crystal; case; method; remark; result
SiF3CH3* → CH3* + SiF3* on Si-terminated RhSi(011) (MnP type, lattice parameters b < a < c); -; RPBE//rev-vdW-DF2; the reactant is unbound in this method, so this means little; reaction barrier measured from the adsorbed reactant 1.85 eV
BHF2* → BF2* + H* on Mo(110); -; RPBE//rev-vdW-DF2; -; "reaction barrier measured from the adsorbed reactant 0.13 eV; transition-state level on the energy profile, with the gas-phase reactant as zero -0.40 eV"
reaction Ru(Me-amd)(CO)* → Ru(Me-amd)* + CO* on Al-terminated RuAl(100); Me-amd: N,N'-dimethylacetamidinate; rev-vdW-DF2; this method missed its lab check; reaction barrier measured from the adsorbed reactant 2.32 eV
bond cleavage in Mo(PF3)4* yielding Mo(PF3)3* and PF3* on a hexagonal MoSi2(10-11) surface terminated by Si atoms; -; r²SCAN+rVV10//rev-vdW-DF2; the same calculation in rev-vdW-DF2 missed its lab check; reaction barrier measured from the adsorbed reactant 0.67 eV
Mo(NH2)F3* → Mo(NH)F3* + H* on the Mo/N-terminated β-Mo2N(001) surface; -; optB88-vdW//rev-vdW-DF2; "the same calculation in rev-vdW-DF2 missed its lab check; the program warned about an electronic state"; reaction barrier measured from the adsorbed reactant 1.17 eV
CH3CH(CH3)NC(CH3)NC(CH2)CH2* → CH3C(CH3)NC(CH3)NC(CH2)CH2* + H* on Cu(111); -; rev-vdW-DF2; this method missed its lab check; reaction barrier measured from the adsorbed reactant 1.25 eV
CH3CH(CH3)NC(CH3)NC(CH2)CH3(ads) → CH3CH(CH3)NC(CH3)NC(CH)CH3(ads) + H(ads) on NiAl(110) with mixed Al/Ni termination; -; optB88-vdW//rev-vdW-DF2; the same calculation in rev-vdW-DF2 missed its lab check; reaction barrier measured from the adsorbed reactant 0.78 eV
surface decomposition of WF2* to WF* + F* on the Si termination of tetragonal-phase WSi2(112); -; optB88-vdW//rev-vdW-DF2; the same calculation in rev-vdW-DF2 missed its lab check; reaction barrier measured from the adsorbed reactant 0.04 eV
reaction Ru(C6H6)(chd)* → Ru(chd)* + C6H6* on Ru(0001); chd: 1,3-cyclohexadiene; r²SCAN+rVV10//rev-vdW-DF2; "the same calculation in rev-vdW-DF2 missed its lab check; the path may rise further; only an estimate, as no saddle converged"; "reaction barrier measured from the adsorbed reactant 1.12 eV; transition-state level on the energy profile, with the gas-phase reactant as zero -1.03 eV"
*CH3CH2CH → *CH3CH2C + *H on Al3Ti(110) (Al-terminated); -; rev-vdW-DF2; this method missed its lab check; reaction barrier measured from the adsorbed reactant 0.49 eV
Mo–O bond cleavage in adsorbed MoO, leaving Mo* and O*, on Mo5Si3(110) with Si termination; -; RPBE//rev-vdW-DF2; the saddle has no imaginary mode on a rigid slab; reaction barrier measured from the adsorbed reactant 0.96 eV
CH3C(C)CH3* → CH3C(C)CH2* + H* on W(110); -; RPBE//rev-vdW-DF2; -; reaction barrier measured from the adsorbed reactant 0.63 eV
reaction Ta(N(CH3)2)(NH)* → Ta(N(CH3)2)* + NH* on N-terminated ε-TaN(10-11); -; optB88-vdW//rev-vdW-DF2; "the same calculation in rev-vdW-DF2 missed its lab check; the saddle has no imaginary mode on a rigid slab"; reaction barrier measured from the adsorbed reactant 0.81 eV
reaction Ni(dmap)2* → Ni(CH3N(CH2)CH2CH(CH3)O)(dmap)* + H* on Ni(111); dmap: 1-dimethylamino-2-propoxide; rev-vdW-DF2; this method missed its lab check; "reaction barrier measured from the adsorbed reactant 0.81 eV; transition-state level on the energy profile, with the gas-phase reactant as zero -1.47 eV"
bond scission in SiCl3N(C(CH3)(NCH(CH3)2))(CH(CH3)2)* giving iPr-amd* + SiCl3* on CoSi(100) with mixed Co/Si termination; iPr-amd: N,N'-diisopropylacetamidinate; RPBE//rev-vdW-DF2; "a lower, chelated state may have been missed; only an estimate, as no saddle converged; further bonds break past the saddle; the reactant is unbound in this method, so this means little"; reaction barrier measured from the adsorbed reactant 1.79 eV
reaction [CH3][N]1[SiH]2[N]([CH3])[C]12[CH3]* → cyclo[C(CH3)N(CH3)SiHN(CH3)]* on Ir(111); -; r²SCAN+rVV10//rev-vdW-DF2; "the same calculation in rev-vdW-DF2 missed its lab check; a pose with a barely broken bond is lower; it probably has a faster way to split; further bonds break past the saddle"; reaction barrier measured from the adsorbed reactant 0.34 eV
*AlH(CH3)I → *AlH(CH3) + *I on Al3Ta(110) (Al-terminated); -; RPBE//rev-vdW-DF2; -; "reaction barrier measured from the adsorbed reactant 0.36 eV; transition-state level on the energy profile, with the gas-phase reactant as zero -1.03 eV"
splitting of surface-bound RhCl into adsorbed rhodium and chlorine atoms on Rh(211); -; r²SCAN+rVV10//rev-vdW-DF2; "the same calculation in rev-vdW-DF2 missed its lab check; the slab's lower magnetic state isn't used"; reaction barrier measured from the adsorbed reactant 0.24 eV
reaction Al(CH3CH(CH2)CH3)2(acac)* → Al(CH3CH(CH2)CH3)2* + acac* on Al-terminated θ-CuAl2(001); acac: acetylacetonate; rev-vdW-DF2; "this method missed its lab check; DFT didn't follow the whole path"; "reaction barrier measured from the adsorbed reactant 1.57 eV; transition-state level on the energy profile, with the gas-phase reactant as zero -0.48 eV"
loss of one CH3CH(CH2)CH3 ligand from Al(CH3CH(CH2)CH3)2(Me-amd)* to give Al(CH3CH(CH2)CH3)(Me-amd)* + CH3CH(CH2)CH3* on IrAl(110) (Al/Ir-terminated); Me-amd: N,N'-dimethylacetamidinate; optB88-vdW//rev-vdW-DF2; the same calculation in rev-vdW-DF2 missed its lab check; "reaction barrier measured from the adsorbed reactant 0.23 eV; transition-state level on the energy profile, with the gas-phase reactant as zero -2.16 eV"
TiSi(210) surface reaction SiICH3* → SiCH3* + I* (Si-terminated slab, cell edges b < c < a); -; optB88-vdW//rev-vdW-DF2; "the same calculation in rev-vdW-DF2 missed its lab check; the top lies below the separated reactants or products"; reaction barrier measured from the adsorbed reactant 0.15 eV
reaction Ti(cyclo[CCHCHCHCH])Cl3* → TiCl3* + cyclo[CCHCHCHCH]* on Al-terminated γ-TiAl(110); -; r²SCAN+rVV10//rev-vdW-DF2; "the same calculation in rev-vdW-DF2 missed its lab check; the slab's lower magnetic state isn't used"; reaction barrier measured from the adsorbed reactant 0.64 eV
H loss from BHN(C(CH3)(NCH3))(CH3)* to give BN(C(CH3)(NCH3))(CH3)* + H* on the Co(0001) facet; -; r²SCAN+rVV10//rev-vdW-DF2; "the same calculation in rev-vdW-DF2 missed its lab check; the top lies below the separated reactants or products"; reaction barrier measured from the adsorbed reactant -0.12 eV
the reaction Co(acac)* → Co* + acac* on Al/Co-terminated CoAl(110); acac: acetylacetonate; r²SCAN+rVV10//rev-vdW-DF2; "the same calculation in rev-vdW-DF2 missed its lab check; the energy of spin polarization is rev-vdW-DF2's; the program warned about an electronic state; may be too high, as its change with spin is borrowed; DFT didn't follow the whole path; the slab's lower magnetic state isn't used"; reaction barrier measured from the adsorbed reactant 1.21 eV